Calculated properties

When RbLi2NbS4 in I-42m is calculated with hybrid DFT (HSE06), the calculated lowest direct bandgap is 3.08 eV.
We ran DFT (PBE) on LiScSi2O6 in C2/c and found that its calculated lowest direct bandgap is 5.11 eV.
When monoclinic NaBPO4F in P2_1, No. 4 is calculated with hybrid DFT (HSE06), the calculated lowest direct bandgap is 7.91 eV.
We ran hybrid DFT (HSE06) on β-NaN3 and found that its calculated lowest direct bandgap is 5.92 eV, its ρ is 1.81 g cm⁻³ and its ΔE vs. competing phases is -4 meV per atom. Experimentally, NaN3 (R-3m) has a density of 1.85 g/cm³ (298 K).
When BiCmBr6 in R3 is calculated with HSE06+D3, the calculated lowest direct bandgap is 4.56 eV and the ρ is 5.80 g cm⁻³.
When monoclinic Lu3SbF12 in Pm, No. 6 is calculated with hybrid DFT (HSE06), the calculated lowest direct bandgap is 6.86 eV.
When hexagonal NbKS2 in P-6m2, No. 187 is calculated with hybrid DFT (HSE06), the calculated lowest direct bandgap is 1.57 eV.
We ran hybrid DFT (HSE06) on Rb3VO4 in I-42m and found that its calculated lowest direct bandgap is 5.29 eV.
We ran r2SCAN0 on orthorhombic BeCaLi2F6 in F222, No. 22 and found that its calculated lowest direct bandgap is 11.00 eV and its ρ is 2.63 g cm⁻³.
We ran HSE06+D3 on cubic Hg5As2 in I2_13, No. 199 and found that its calculated lowest direct bandgap is 1.20 eV and its ρ is 9.20 g cm⁻³.
When orthorhombic K3I2BrF10 in Cmmm, No. 65 is calculated with DFT (PBE), the calculated lowest direct bandgap is 2.98 eV.
We ran r2SCAN+U on hexagonal NiSrO3 and found that its calculated lowest direct bandgap is 1.94 eV.
We ran hybrid DFT (HSE06) on Sr2SbI in Fd-3m and found that its calculated lowest direct bandgap is 1.70 eV.
When monoclinic SiSe2O6 in P2_1/c, No. 14 is calculated with DFT (PBE), the calculated lowest direct bandgap is 4.10 eV.
When PdPtS2 in Pmmm is calculated with hybrid DFT (HSE06), the calculated lowest direct bandgap is 1.15 eV.
When Mn2O3 in C2/c is calculated with hybrid DFT (HSE06), the calculated lowest direct bandgap is 2.44 eV and the ρ is 5.04 g cm⁻³. When Mn2O3 (cubic, Ia-3) is measured, the density is 5 g/cm³ (298 K). When Mn2O3 (ζ, perovskite, P-1) is measured, the band gap is 0.45 eV (direct).